Simulation summary

[HSE06] Pd5CuIn4 in P4/mmm: density of states within about 0.2 eV of the Fermi energy = 0.286 states/eV per atom
[r2SCAN+SOC] zirconium gold boride (Zr2AuB2) in Cmmm, orthorhombic: density of states within about 0.2 eV of the Fermi energy = 0.474 states/eV per atom
[BEEF-vdW] intermetallic Ni2AuAgSn4(010) slab in C2/m, monoclinic, t_film = 6.1 Å: density of states within about 0.2 eV of the Fermi energy = 0.554 states/eV per atom
[HSE12] YCo2BGe, film with its surfaces parallel to the (100) planes, thickness t ≈ 7 Å (ordered-cell indices), Cu substitution at the outermost Co sites: density of states within about 0.2 eV of the Fermi energy = 0.254 states/eV per atom
[PBEsol] intermetallic Nb8In in I4/mmm, tetragonal: density of states within about 0.2 eV of the Fermi energy = 1.030 states/eV per atom
[AM05] copper platinum antimonide (CuPtSb) in F-43m, cubic, (110)-oriented surface, t_film = 8.6 Å: density of states within about 0.2 eV of the Fermi energy = 0.508 states/eV per atom
[PBEsol] intermetallic Fe4PtNi3 in R3m, rhombohedral: density of states within about 0.2 eV of the Fermi energy = 1.108 states/eV per atom, spin polarization near the Fermi level = -63.75 %, largest single-site spin moment (m_max) = 2.695 μ_B
[r2SCAN] V8Co in I4/mmm, (110) surface, 12.3 Å film: density of states within about 0.2 eV of the Fermi energy = 1.087 states/eV per atom
[HSE12s+SOC] hafnium tantalum boride (HfTaB4) in P6/mmm, hexagonal, (11-20)-oriented surface, t_film = 7.8 Å: density of states within about 0.2 eV of the Fermi energy = 0.172 states/eV per atom
[PBEsol] intermetallic Sc4Ru2PdGa in R-3m, rhombohedral: density of states within about 0.2 eV of the Fermi energy = 0.461 states/eV per atom, G_Hill = 47.81 GPa, Hill Young's modulus E_H = 128.1 GPa, C11 = 201.6 GPa, C12 = 105.8 GPa, C13 = 93.71 GPa
[vdW-DF2] intermetallic NbCo3, film with its surfaces parallel to the (0001) planes, ~14 Å thick, outermost Co replaced by Cu: density of states within about 0.2 eV of the Fermi energy = 0.657 states/eV per atom, spin polarization near the Fermi level = -1.44 %, largest single-site spin moment (m_max) = 0.518 μ_B
[LDA] ordered Sb2Se1.5Te1.5 in Immm, orthorhombic: density of states within about 0.2 eV of the Fermi energy = 0.592 states/eV per atom
[LDA] intermetallic Sc5ZrIn4(110) slab in P4/mmm, tetragonal, t_film = 7.0 Å: density of states within about 0.2 eV of the Fermi energy = 1.180 states/eV per atom
[HISS] ordered InAs0.5Sb0.5(100) slab in P4/nmm, tetragonal, t_film = 8.5 Å (remark: doubtful): density of states within about 0.2 eV of the Fermi energy = 0.276 states/eV per atom
[LDA] CaScCu2Ge2 in P-3m1, (11-20) surface, 6.3 Å film: density of states within about 0.2 eV of the Fermi energy = 0.717 states/eV per atom
[PBEsol] intermetallic Ir3RhIn4(100) slab in I4/mmm, tetragonal, t_film = 11.4 Å: density of states within about 0.2 eV of the Fermi energy = 0.438 states/eV per atom